Simulation summary

| crystal | symmetry | system | functional | remark | result |
|---|---|---|---|---|---|
| tetragonal zirconium oxide | - | tungsten in an interstitial position | r2SCAN meta-GGA | this charge state isn't settled | nearest-neighbour W–O distance, charge state +6 1.86 Å; nearest-neighbour W–O distance, charge state +5 1.96 Å; nearest-neighbour W–O distance, charge state +2 2.12 Å |
| Dy2O3 | Ia-3 | W on Dy's site, on the 8a site with 6 O neighbours at a mean 2.28 Å | HSE06 hybrid DFT | - | nearest-neighbour W–O distance, charge state +3 1.93 Å; W displacement from the ideal lattice site, charge state +3 0.00 Å; nearest-neighbour W–O distance, charge state +2 1.99 Å; W displacement from the ideal lattice site, charge state +2 0.00 Å; nearest-neighbour W–O distance, charge state +1 2.05 Å; W displacement from the ideal lattice site, charge state +1 0.00 Å |
| zircon-type hafnium(IV) silicate | - | tungsten in an interstitial position | HSE06 hybrid DFT | - | nearest-neighbour W–O distance, charge state +6 1.75 Å; nearest-neighbour W–O distance, charge state +5 1.75 Å; nearest-neighbour W–O distance, charge state +3 2.02 Å; nearest-neighbour W–O distance, charge state +2 2.08 Å; nearest-neighbour W–O distance, charge state +1 2.15 Å; nearest-neighbour W–O distance, charge state 0 2.17 Å |
| ferroelectric LiNbO3 | R3c | interstitial W | r2SCAN meta-GGA | the guest may have taken a host atom's site | nearest-neighbour W–O distance, charge state +6 1.84 Å; nearest-neighbour W–O distance, charge state +5 1.85 Å; nearest-neighbour W–O distance, charge state +2 1.94 Å |
| orthorhombic hafnium zirconate | #65 | tungsten in an interstitial position | HSE06 hybrid DFT | - | nearest-neighbour W–O distance, charge state 0 2.13 Å; nearest-neighbour W–O distance, charge state -2 2.11 Å; nearest-neighbour W–O distance, charge state -4 2.13 Å |
| sinoite (disilicon dinitride oxide) | - | tungsten in an interstitial position | r2SCAN meta-GGA | this charge state isn't settled | nearest-neighbour W–O distance, charge state +3 2.14 Å |
| B-tantalum(V) oxide | - | tungsten-on-tantalum substitution | DD-RSH-CAM | - | nearest-neighbour W–O distance, charge state -2 1.97 Å; W displacement from the ideal lattice site, charge state -2 0.13 Å; nearest-neighbour W–O distance, charge state -3 1.98 Å; W displacement from the ideal lattice site, charge state -3 0.28 Å |
| A-type lanthanum(III) oxide | - | tungsten-on-lanthanum substitution | HSE06 hybrid DFT | - | nearest-neighbour W–O distance, charge state +3 1.92 Å; W displacement from the ideal lattice site, charge state +3 0.23 Å; nearest-neighbour W–O distance, charge state +2 1.91 Å; W displacement from the ideal lattice site, charge state +2 0.24 Å; nearest-neighbour W–O distance, charge state 0 1.87 Å; W displacement from the ideal lattice site, charge state 0 0.96 Å |